DFT results

COOH(ads) on F-precovered Mo(110) with an F areal density of 7.1 × 10^14 cm⁻², 1.12 nm² cell by rev-vdW-DF2 -> shortest O–Mo bond length between adsorbate and surface 2.18 angstrom, shortest C–Mo bond length between adsorbate and surface 2.16 angstrom, longest O-C bond length in the adsorbate 1.36 angstrom, r(O–H) within the adsorbate 0.98 angstrom